DFT results

PbGeSbAs in R3m by LDA => electronic DOS in a window of about ±0.2 eV centered on the Fermi energy 0.323 states/eV per atom, average Fermi velocity 10.42 10⁵ m/s
cubic Nb₆AlSb in Pm3̄, cubic by PBE => electronic DOS in a window of about ±0.2 eV centered on the Fermi energy 1.347 states/eV per atom